First-principles data

At the DFT (LDA) level, D03 Fe₃Ga [Fm-3m] shows a D(E) averaged from about 0.2 eV below to about 0.2 eV above EF of 0.925 states/eV per atom, a ⟨vF⟩ of 2.498 10⁵ m/s, a DOS spin polarization near EF of -46.11 % and a maximum local spin moment of 2.431 μ_B. When Fe3Ga (Fm-3m) is measured, the ordered moment is 2.18 μB (for Fe, 298 K, site D). According to PW91, C4 Ta3 Ti1 [Pmmm] (ε_[010] = +3%, uniaxial) (remark: doubtful: the k-mesh, or the interpolation on it, may be too coarse) has a D(E) averaged from about 0.2 eV below to about 0.2 eV above EF of 0.340 states/eV per atom. According to DFT (PBEsol), a sheet of WReS2Se2 has a D(E) averaged from about 0.2 eV below to about 0.2 eV above EF of 0.452 states/eV per atom. According to PW91, CsCl-type TaRu has a D(E) averaged from about 0.2 eV below to about 0.2 eV above EF of 1.559 states/eV per atom and a ⟨vF⟩ of 3.022 10⁵ m/s.